Within r²SCAN, gamma-trigermanium tetranitride is found to have an a of 8.215 Å. Experiment gives Ge3N4 (Fd-3m) a = 8.213 Å (γ, spinel).
Cr5Ge3 (space group I4/mcm) was studied in rVV10, where its a equals 9.378 Å and its c equals 4.750 Å. Experiment gives it a = 9.413, c = 4.78 Å (Cr5Si3 type).